monoclinic HfO$_2$, Zr$_\text{Hf}$-Zr$_\text{Hf}$ pair, spin state with total moment 0 μB for defect charge 0 and 1 μB for defect charge -1 by HISS + one-dimensional multiphonon theory with HSE06 coupling (remark: such values missed their lab check badly, and real capture can be far faster) → electron capture cross section by direct multiphonon emission at 300 K for the defect in charge state 0 8.5e-15 cm²